Within r2SCAN, La3Rh2Al4 (C2/m) (remark: metallic, and in good metals electrons carry most of the heat) is found to have a K/μ of 2.22, a vl of 4.42 km/s, a vt of 2.34 km/s, a Debye-averaged speed of sound of 2.62 km/s, a TD of 275 K and a κL,min of 0.63 W m⁻¹ K⁻¹.

Within r²SCAN+U, Cs₃MnF₇ (cesium manganese fluoride) (P4/mbm, No. 127) is found to have a K/μ of 2.41, a vl of 3.03 km/s, a vt of 1.57 km/s, a Debye-averaged speed of sound of 1.76 km/s, a TD of 193 K and a κL,min of 0.47 W m⁻¹ K⁻¹.

Within r²SCAN+rVV10, C₁₄H₁₁N₃O₂ (P1̄, No. 2) is found to have a K/μ of 2.55, a vl of 3.35 km/s, a vt of 1.70 km/s, a Debye-averaged speed of sound of 1.91 km/s, a TD of 265 K and a κL,min of 0.82 W m⁻¹ K⁻¹.

YRu₄B₄ (yttrium ruthenium boride) (P4₂/n, No. 86) was studied in r2SCAN (remark: metallic, and in good metals electrons carry most of the heat), where its K/μ equals 2.77, its vl equals 6.71 km/s, its vt equals 3.32 km/s, its Debye-averaged speed of sound equals 3.72 km/s, its TD equals 480 K and its κL,min equals 1.4 W m⁻¹ K⁻¹.

La₂Rh₃AlSi₄ (lanthanum rhodium aluminum silicide) (P4̄m2, No. 115) was studied in r2SCAN (remark: metallic, and in good metals electrons carry most of the heat), where its K/μ equals 2.81, its vl equals 5.48 km/s, its vt equals 2.69 km/s, its Debye-averaged speed of sound equals 3.02 km/s, its TD equals 344 K and its κL,min equals 0.88 W m⁻¹ K⁻¹.

Within r2SCAN, intermetallic Y₂Cu₄AgGa₃ (P4̄m2, No. 115) (remark: metallic, and in good metals electrons carry most of the heat) is found to have a K/μ of 3.69, a vl of 4.37 km/s, a vt of 1.95 km/s, a Debye-averaged speed of sound of 2.20 km/s, a TD of 254 K and a κL,min of 0.69 W m⁻¹ K⁻¹.

Within r2SCAN, Ca₂BiO₄ (calcium bismuth oxide) (Fd3̄m, No. 227) is found to have a K/μ of 2.98, a vl of 5.37 km/s, a vt of 2.58 km/s, a Debye-averaged speed of sound of 2.91 km/s, a TD of 346 K and a κL,min of 0.94 W m⁻¹ K⁻¹.

Within r2SCAN, Ni₂Pd₂SnSi (nickel palladium tin silicide) (P4mm, No. 99) (remark: metallic, and in good metals electrons carry most of the heat) is found to have a K/μ of 3.74, a vl of 4.90 km/s, a vt of 2.18 km/s, a Debye-averaged speed of sound of 2.45 km/s, a TD of 301 K and a κL,min of 0.88 W m⁻¹ K⁻¹.

NdTeCl (P4/nmm, No. 129) was studied in r²SCAN+rVV10, where its K/μ equals 1.97, its vl equals 4.23 km/s, its vt equals 2.33 km/s, its Debye-averaged speed of sound equals 2.59 km/s, its TD equals 257 K and its κL,min equals 0.55 W m⁻¹ K⁻¹.

Co₂PtS₄ (cobalt platinum sulfide) (Fd3̄m, No. 227) was studied in r2SCAN (remark: metallic, and in good metals electrons carry most of the heat), where its K/μ equals 4.22, its vl equals 5.26 km/s, its vt equals 2.23 km/s, its Debye-averaged speed of sound equals 2.52 km/s, its TD equals 302 K and its κL,min equals 0.88 W m⁻¹ K⁻¹.

Within r2SCAN, K2Pt(CN)4I2 (P21/c) is found to have a K/μ of 1.56, a vl of 2.54 km/s, a vt of 1.49 km/s, a Debye-averaged speed of sound of 1.65 km/s, a TD of 175 K and a κL,min of 0.39 W m⁻¹ K⁻¹.

La₈Rh₃Au₃N (lanthanum rhodium gold nitride) (R3̄m, No. 166) was studied in r2SCAN (remark: metallic, and in good metals electrons carry most of the heat), where its K/μ equals 3.07, its vl equals 3.32 km/s, its vt equals 1.58 km/s, its Debye-averaged speed of sound equals 1.78 km/s, its TD equals 173 K and its κL,min equals 0.39 W m⁻¹ K⁻¹.

La5Se5S2 (C2/m) was studied in r²SCAN+rVV10 (remark: metallic, and in good metals electrons carry most of the heat), where its K/μ equals 2.30, its vl equals 4.32 km/s, its vt equals 2.27 km/s, its Debye-averaged speed of sound equals 2.54 km/s, its TD equals 246 K and its κL,min equals 0.52 W m⁻¹ K⁻¹.

Within r²SCAN+rVV10, Ta₂CTe₂ (P3̄m1, No. 164) (remark: metallic, and in good metals electrons carry most of the heat) is found to have a K/μ of 1.29, a vl of 3.52 km/s, a vt of 2.17 km/s, a Debye-averaged speed of sound of 2.39 km/s, a TD of 264 K and a κL,min of 0.60 W m⁻¹ K⁻¹.

BaCa₂PtO₅ (barium calcium platinum oxide) (Immm, No. 71) was studied in r2SCAN, where its K/μ equals 1.80, its vl equals 5.92 km/s, its vt equals 3.35 km/s, its Debye-averaged speed of sound equals 3.72 km/s, its TD equals 459 K and its κL,min equals 1.2 W m⁻¹ K⁻¹.

intermetallic La₂RuAu (Amm2, No. 38) was studied in r2SCAN (remark: metallic, and in good metals electrons carry most of the heat), where its K/μ equals 3.06, its vl equals 3.18 km/s, its vt equals 1.52 km/s, its Debye-averaged speed of sound equals 1.71 km/s, its TD equals 172 K and its κL,min equals 0.40 W m⁻¹ K⁻¹.

Within r²SCAN+U, CoRuO₄ (cobalt ruthenium oxide) (P2₁/c, No. 14) is found to have a K/μ of 2.15, a vl of 7.56 km/s, a vt of 4.05 km/s, a Debye-averaged speed of sound of 4.52 km/s, a TD of 620 K and a κL,min of 1.8 W m⁻¹ K⁻¹.

Within r²SCAN+rVV10, SrCaSe₂ (strontium calcium selenide) (P4/nmm, No. 129) is found to have a K/μ of 1.49, a vl of 4.73 km/s, a vt of 2.82 km/s, a Debye-averaged speed of sound of 3.12 km/s, a TD of 305 K and a κL,min of 0.62 W m⁻¹ K⁻¹.

Within r²SCAN+rVV10, CsSmS₂ (cesium samarium sulfide) (R3̄m, No. 166) is found to have a K/μ of 1.69, a vl of 4.12 km/s, a vt of 2.37 km/s, a Debye-averaged speed of sound of 2.63 km/s, a TD of 252 K and a κL,min of 0.51 W m⁻¹ K⁻¹.

Within r2SCAN, Ca₂SnN (calcium tin nitride) (Cmcm, No. 63) (remark: metallic, and in good metals electrons carry most of the heat) is found to have a K/μ of 1.60, a vl of 4.97 km/s, a vt of 2.90 km/s, a Debye-averaged speed of sound of 3.22 km/s, a TD of 343 K and a κL,min of 0.77 W m⁻¹ K⁻¹.

stibivanite (VSb₂O₅) (C2/c, No. 15) was studied in r²SCAN+U, where its K/μ equals 1.17, its vl equals 3.40 km/s, its vt equals 2.15 km/s, its Debye-averaged speed of sound equals 2.37 km/s, its TD equals 285 K and its κL,min equals 0.70 W m⁻¹ K⁻¹.

Within r²SCAN+rVV10, CsGdS2 (R-3m) is found to have a K/μ of 1.68, a vl of 4.06 km/s, a vt of 2.34 km/s, a Debye-averaged speed of sound of 2.60 km/s, a TD of 251 K and a κL,min of 0.51 W m⁻¹ K⁻¹.

NaCu4(AsO4)3 (C2/c) was studied in r2SCAN, where its K/μ equals 2.23, its vl equals 5.32 km/s, its vt equals 2.82 km/s, its Debye-averaged speed of sound equals 3.15 km/s, its TD equals 409 K and its κL,min equals 1.2 W m⁻¹ K⁻¹.

Within r2SCAN, AgIrF₅ (silver iridium fluoride) (C2/c, No. 15) is found to have a K/μ of 2.33, a vl of 2.87 km/s, a vt of 1.50 km/s, a Debye-averaged speed of sound of 1.68 km/s, a TD of 199 K and a κL,min of 0.52 W m⁻¹ K⁻¹.